DFT results

compound & space group & method & average volume per atom [A^3/atom] \\
\hline
Zr2Ni3Ge4 & Cmce & GGA-PBEsol & 14 \\
Ge2Te3 & P-31m & rev-vdW-DF2 & 30 \\
MgV3O6 & No. 12 & r²SCAN & 10 \\
La2BiN & No. 129 & r²SCAN & 28 \\